* GaAs (F-43m) with Ge on 6.25% of the Ga sites (1.4×10²¹ cm⁻³), periodic array of neutral dopants, at the undoped r2SCAN lattice, no spin-orbit coupling: TASK on r²SCAN geometries (remark: not checked against measurements) number of free electrons per dopant 1
* InGaZnO4 (amorphous, quench rate = 3 K/ps), Ga atom (neighbours O at 1.85, 1.86, 1.86 and 1.87 Å; nearest metal Zn at 2.99 Å), defect-free, quenched sample 8: LAK ΔSCF on r²SCAN geometries (remark: not checked against measurements; a learned potential made the glass) core-level Ga 2p binding-energy shift (relative to its element's mean in the defect-free film) 0.00 eV
* perovskite SrSnO3, (001) film at 0% biaxial strain, space group Pnma: HSE06 on r²SCAN+rVV10 geometries (remark: not checked against measurements) calculated band gap 3.63 eV
* gaseous BF(NH3)⁺, doublet, cation of: amminefluoroboron: ωB97X-D3(BJ) B-F distance 1.278 Å, B-N distance 1.570 Å, F-B-N angle 116 degrees
* one Cs atom on suspended graphene bearing a triple-vacancy defect: RPBE on r²SCAN+rVV10 geometries (remark: the same calculation in r2SCAN+rVV10 missed its lab check) binding energy (at its deepest site, against the free atom, positive if bound) 2.25 eV, energy relative to the free atom (at the transition state for passing through) 4.06 eV, energy relative to an adatom on the pristine sheet (at its deepest site) -1.15 eV, energy relative to an adatom on the pristine sheet (at the transition state for passing through) 5.15 eV
* t-ZrO2:Sc (P42/nmc) with 6.25% Sc on the cation sublattice and 1.56% charge-compensating V_O on the O sublattice, clamped to the polar phase's (111) plane at -1% biaxial strain, in its own lowest orientation, one quasi-random Zr30Sc2O63 cell: r²SCAN+rVV10 mean Born effective charge of Sc 3.99 e, mean Born effective charge of Zr 5.42 e, mean Born effective charge of O -2.71 e
* β-Ga2O3 (C2/m), Ti on Ga's site, octahedral Ga site, charge +1, no free-carrier scattering, 1e20 defects/cm³, axes b < c < a: PBEsol (partly with r²SCAN force constants) + T-matrix and Boltzmann transport (remark: the same calculation in r2SCAN missed its lab check on dopants that give free carriers; the defect's scattering is probably a little low; the change in the bonds probably reaches beyond the atoms calculated) lattice thermal conductivity at 300 K (along a) 12.3 W/(m K), lattice thermal conductivity at 300 K (along b) 20.3 W/(m K), lattice thermal conductivity at 300 K (perpendicular to a and b) 16.1 W/(m K)
* amorphous 2:1:3 indium-gallium-zinc oxide, O atom (neighbours Zn at 2.01 Å (which has 4 O), In at 2.10 Å (5 O), In at 2.12 Å (3 O); 2.85 Å from the defect) at an O vacancy (charge +1; the missing O was bonded to 1 In and 2 Zn; nearest metals In at 1.4 Å, Zn at 2.5 Å, Zn at 2.8 Å, In at 3.0 Å and Zn at 3.2 Å): r2SCAN (remark: not checked against measurements; a learned potential made the glass; this form is never the stable one in HSE06) isotropic ¹⁷O hyperfine coupling -67.0 MHz, principal ¹⁷O hyperfine value (smallest in size) -54.1 MHz, principal ¹⁷O hyperfine value (middle in size) -54.6 MHz, principal ¹⁷O hyperfine value (largest in size) -92.5 MHz
* Ge(100)-(2×1), with one H on each dimer atom, gain peak (mostly the umbrella of CH3 bonded to N; the higher in wavenumber of 2 such) in the infrared difference spectrum (after less before, reacting groups only, field normal to the surface, 20 cm-1 line width) of the step Ge-H* + SiMe3(NMe2) → Ge-NMe2* + SiHMe3, 1.3 nm² cell: r²SCAN+rVV10 (remark: not checked against measurements; this method's intensities are noisy on Si and Ge, and weak ones by twofold or more; the product may have lower forms) infrared intensity gained (per cell, as that of one line of the same height) 3.6 km/mol
* SrTiO3 in its perovskite form, (111) film at 0% biaxial strain, space group P-1, pseudocubic axes a ≤ b ≤ c, single domain at 0 K and fixed strain: LDA (remark: the same calculation in r2SCAN+rVV10 missed its lab check; a very soft mode makes the permittivity uncertain normal to the film; functionals disagree over twofold along one direction; functionals disagree on whether it's polar; omits the quantum motion that keeps real SrTiO3 non-polar) lowest principal static permittivity 421, middle principal static permittivity 870, highest principal static permittivity 1510
* monoclinic ordered Sc0.125Al0.875N (Cm), chromium interstitial defect (Cr(i)), an ordered alloy: r2SCAN (remark: a lower state may be missing) unpaired electrons (charge +4) 2, unpaired electrons (charge +3) 3, unpaired electrons (charge +2) 2, unpaired electrons (charge +1) 1, unpaired electrons (charge 0) 0.0, unpaired electrons (charge -1) 3
* Ir (Fm-3m), free-standing 3.11 nm thick (111) film, 14 atomic layers, with 7.8 O atoms/nm² adsorbed in an ordered layer on the top face: PBEsol + non-self-consistent spin-orbit coupling on rescaled r²SCAN geometries density of states at the Fermi level (per atom of the conductor) 0.969 states/(eV atom)
* hydrogen-passivated silicon (001) 2×1 surface having SB steps with rebonded edge atoms, reaction GeH2(g) + H* → GeH3* (insertion in a surface bond) at a surface Si atom that is rebonded to a step, 4.73 nm² cell: ωB97M-V//r²SCAN+rVV10 (remark: not checked against measurements) adsorption energy before reaction (negative if bound) -0.88 eV, reaction energy (from the separated reactants to the product) -2.00 eV
* the reaction Mo(HF)(NH)F5* → Mo(NH)F5* + HF* on Mo/N-terminated β-Mo2N(001): harmonic transition-state theory on rev-vdW-DF2 (remark: this method missed its lab check on barriers; a bond is so stretched that an adsorbate may be little more than its pieces; only an estimate, as no saddle converged) log10 of the forward rate constant in s⁻¹ (200 °C) 12.9, log10 of the forward rate constant in s⁻¹ (300 °C) 12.8, log10 of the forward rate constant in s⁻¹ (400 °C) 12.8
* reaction Rh(acac)3* + O* → Rh(CH3C(O)CHC(CH2)O)(acac)2* + OH* on Rh(111) precovered with 5.1 O per nm², 1.57 nm² cell, acac: acetylacetonate: rev-vdW-DF2 (remark: this method missed its lab check on clean surfaces' barriers; the clean surface's cell may differ in width) energy of the transition state less that on the clean surface, both relative to the gas 1.65 eV
* wurtzite AlN (P63mc), interstitial B, charge +3: HSE06 (remark: from a small supercell, whose images affect the defect strongly) distance from B to N (the 3 nearest N) 1.50 Å, stretching force constant between B and N (the 3 nearest N) 13.1 eV/Å², distance from B to Al (the 3 nearest Al) 2.18 Å, stretching force constant between B and Al (the 3 nearest Al) 8.6 eV/Å²
* surface reaction CH3I* → CH3* + I* on the Si-terminated MnP-type RhSi(011) surface (axes b < a < c): RPBE//rev-vdW-DF2 (remark: not checked against measurements) reaction energy (each species adsorbed separately) -1.47 eV
* Pca2₁ HfO2 with 6.25% Yb on cation sites, compensated by vacancies on 1.56% of O sites, stress-free, one quasi-random Hf30Yb2O63 cell, uniform polarization reversal with the polar and spacer layers swapping roles: PBEsol (remark: the same calculation in r2SCAN+rVV10 missed its lab check; another path to the same state is lower; real films switch at far lower fields) intrinsic coercive field from the path's steepest slope (forward) 16.9 MV/cm, intrinsic coercive field from the path's steepest slope (backward) 14.7 MV/cm
* methylated silica glass (SiCOH) with three Si atoms for every two methyl groups (simulation cell Si27C18O45H54), reaction Si-O + NH3 → Si-NH2 + H-O of one molecule with one Si-O bond, at one 1.63 Å bond picked for a low product, with the attacked Si bonded to 3 O and 1 C, and the leaving O to 2 Si at an angle of 138° to the bond: r²SCAN+rVV10 (remark: this method missed its lab check on reaction energies; the glass is a bond-switching model) free energy of reaction (each gas at 1 bar, 25 °C) 0.58 eV, free energy of reaction (each gas at 1 bar, 400 °C) 1.19 eV, free energy of reaction (each gas at 1 bar, 900 °C) 1.95 eV
* 3C-SiC (F-43m), Nb on C's site: DD-RSH-CAM distance from the Nb atom to its nearest neighbour, Si (charge 0) 2.28 Å, displacement of the Nb atom from the lattice site (charge 0) 1.05 Å
* dissociation of adsorbed RuH(PF2) into adsorbed Ru(PF2) and H on Ru(0001): rev-vdW-DF2 (remark: this method missed its lab check) activation barrier from the adsorbed reactant 0.11 eV
* Kr + Pt system (two neutral atoms in free space), lowest electronic state found, head-on collision, by centre-of-mass energy: scalar-relativistic LDA (remark: not checked against measurements; lacks spin-orbit coupling, which matters here) distance of closest approach (at 1 eV) 1.914 Å, distance of closest approach (at 3 eV) 1.813 Å, distance of closest approach (at 10 eV) 1.635 Å, distance of closest approach (at 30 eV) 1.427 Å, distance of closest approach (at 100 eV) 1.172 Å
* HfO2 in the polar orthorhombic phase (space group Pca2_1, No. 29) with uncompensated V_O on 3.12% of O sites, (111) film at 0% biaxial strain, Hf32O62 cell, single domain, axis 1 the long one and 3 along the polarization as counted from fluorite: r²SCAN+rVV10 (remark: not checked against measurements) piezoelectric constant d33,f of a clamped film (along its normal) -1.68 pm/V
* reaction Ge(OH)4(g) + e⁻ → Ge(OH)3(g) + OH⁺(g) + 2e⁻: ωB97M-V//ωB97X-D3(BJ) (remark: not checked against measurements) thermochemical threshold energy at 0 K 17.40 eV
* methylated a-SiO2 (SiOCH model) with 2.8 Si-CH3 and 1.4 OH per nm², hexamethyldisilazane adsorbed, 1.45 nm² cell: HSE06-D3(BJ)//r²SCAN+rVV10 (remark: not checked against measurements; one patch of a glass that a learned potential made; the slab may have a lower form) molecular adsorption energy (negative if bound) -1.14 eV
* gaseous WO2F⁺, singlet, cation of: fluorodioxotungsten: ωB97X-D3(BJ) Hirshfeld charge on the W atom 1.42 e, Hirshfeld charge on each O atom -0.17 e, Hirshfeld charge on the F atom -0.09 e
* second intermediate in the aqueous cleavage of the Si-Ge bond of Si(GeH3)(OH)2-GeH3 (a cluster model of SiGe) by two HF, 3 further explicit waters, etchant at 1 mol/L, its parts already together, associative path; at this point: with the bond broken and a new group on the center: ωB97M-V/SMD//B3LYP-D4 intrinsic atomic orbital charge on the central Si 1.61 e, intrinsic atomic orbital charge on the leaving Ge -0.33 e, Si-F Wiberg bond order (new bond) 0.62
* the gas-phase ion-pair formation e⁻ + BMe2(NCO) → BMe2⁺ + NCO⁻ + e⁻: r²SCAN-D4//ωB97X-D3(BJ) (remark: not checked against measurements) thermochemical threshold energy at 0 K 8.39 eV
* As + Y system (two neutral atoms in free space), lowest electronic state found, classical scattering by the repulsive part of the potential, Y striking As at rest, by laboratory energy: scalar-relativistic r²SCAN (remark: not checked against measurements) nuclear stopping cross section (at 219 eV) 494 eV Å², nuclear stopping cross section (at 656 eV) 901 eV Å², nuclear stopping cross section (at 2187 eV) 1590 eV Å², nuclear stopping cross section (at 6560 eV) 2540 eV Å²
* clean m-HfO2(-111), surface Hf atom (bonded to 6 O, and to O of the adsorbate; 1.2 Å below the adsorbate-free surface's top heavy atom) beside reacted H2O (split into OH (on Hf) and H (on O)), coverage 0.76 per nm²: PBEsol ΔSCF on r²SCAN+rVV10 geometries (remark: its lab check passed, but had no case like this; its calibration, in a metal, may not carry over; other products may be lower; less sure for a transition metal in a compound) core-level Hf 4f7/2 binding energy (from the vacuum level of the adsorbate-free surface, calibrated to one measured line) 21.08 eV
* SiCl4 adsorbed on Mo(321): detailed balance with unit sticking on rev-vdW-DF2 (remark: this method missed its lab check on binding energies; some starts fell apart, so it may be short-lived) log10 of the desorption rate constant in s⁻¹ (200 °C) 7.9, log10 of the desorption rate constant in s⁻¹ (300 °C) 9.1, log10 of the desorption rate constant in s⁻¹ (400 °C) 10.0
* an isolated pair of neutral Ne and Ta atoms, lowest electronic state found: scalar-relativistic r²SCAN highest occupied orbital energy (0.25 Å apart) -3.84 eV, highest occupied orbital energy (0.3 Å apart) -3.27 eV, highest occupied orbital energy (0.35 Å apart) -3.02 eV, highest occupied orbital energy (0.4 Å apart) -2.97 eV, highest occupied orbital energy (0.45 Å apart) -2.96 eV, highest occupied orbital energy (0.5 Å apart) -2.93 eV